formula	space group	method	heat of formation [eV/atom]
trigonal thallium mercury indium chloride (TlHgInCl₆)	P312, no. 149	PBEsol	-1.0
SrCaF4	R-3m	PBEsol+D3	-4.2